At the EAM (force field) level, Fe$_3$Ta (space group Fm-3m) shows a compression modulus of 219 GPa.
At the MACE-MPA-0 (machine-learned potential) level, InO$_6$Ti$_3$ (space group R3) shows a compression modulus of 163 GPa.
According to PET-MAD-S 1.6 (machine-learned potential), Cd4Hg2SeSTe4 (space group C2) has a compression modulus of 42 GPa.
At the MACE-MPA-0 (machine-learned potential) level, BaSrTiSnO6 (space group Pmmm) shows a compression modulus of 149 GPa.
At the DFT (PBE) level, Al$_3$GaIn$_2$N$_6$ (space group P1) shows a compression modulus of 165 GPa.
At the r2SCAN meta-GGA level, Au$_3$NbS$_2$Se$_2$ (space group Cmm2) shows a compression modulus of 36 GPa.
According to DFT (PBE), ilmenite nickel(II) titanate (space group R-3) has a compression modulus of 180 GPa.
According to DFT (PBEsol), Cd3ZnTe2Se2 (space group Cmm2) has a compression modulus of 49 GPa.
Experimentally, LiNbO3 (R3c) has a bulk modulus of 115.4 GPa (single crystal, 298 K, constant E, Reuss value from measured single-crystal elastic constants). According to DFT (PBE), ferroelectric LN (space group R3c) has a compression modulus of 101 GPa.
At the PET-OMAD-S (machine-learned potential) level, ordered In$_{0.5}$Ga$_{0.25}$Al$_{0.25}$Sb$_{0.625}$As$_{0.375}$ (space group Pm) shows a compression modulus of 49 GPa.
According to MACE-MPA-0 (machine-learned potential), NiPdSi$_2$ (space group P2$_1$/m) has a compression modulus of 158 GPa.
According to PET-OMat-S+D3(BJ) (machine-learned potential), ordered In$_{0.375}$Ga$_{0.5}$Al$_{0.125}$Se (space group P3m1) has a compression modulus of 30 GPa.
According to DFT (PBE), ordered InSb$_{0.75}$P$_{0.25}$ (space group P-43m) has a compression modulus of 42 GPa.
At the r2SCAN+D3(BJ) level, ordered Ba$_{0.5}$Ca$_{0.5}$SnO$_3$ (space group Fm-3m) shows a compression modulus of 173 GPa.
At the MACE-MPA-0+D3(BJ) (machine-learned potential) level, GaO$_3$Y (space group R32) shows a compression modulus of 166 GPa.
At the SevenNet-0 (machine-learned potential) level, Ba$_2$O$_8$TeW (space group I-4) shows a compression modulus of 54 GPa.